First-principles data

Q: What does r2SCANh give for Nb3O (space group R-3c)?
A: The calculated VBM–CBM gap is 0.00 eV.